First-principles data

- CoSb2O3Br2 (P-1): r2SCAN+U+rVV10 compression modulus 28 GPa
- ScSe5 (scandium selenide) (Cmcm, No. 63): DFT (r2SCAN) compression modulus 21 GPa
- hexagonal yttrium(III) hydroxide: r2SCAN+rVV10 compression modulus 87 GPa
- Al2BeSiN4 (Pc, No. 7): DFT (r2SCAN) compression modulus 213 GPa
- Th3N4 (R-3m): DFT (r2SCAN) compression modulus 155 GPa
- MnNi4Ga3 intermetallic (R-3m, No. 166): DFT (r2SCAN) compression modulus 170 GPa
- half-Heusler TiFeTe: DFT (r2SCAN) compression modulus 157 GPa
- La3RuIn intermetallic (P63/mmc, No. 194): DFT (r2SCAN) compression modulus 43 GPa
- Ba3Ir2O9 (R-3c): DFT (r2SCAN) compression modulus 79 GPa
- chalcopyrite copper gallium selenide: r2SCAN+rVV10 compression modulus 73 GPa [measured: bulk modulus 71 GPa (chalcopyrite)]
- NaAlP (sodium aluminum phosphide) (C2/m, No. 12): DFT (r2SCAN) compression modulus 44 GPa
- Fe17O18 (iron oxide) (P-1, No. 2): r2SCAN+U compression modulus 166 GPa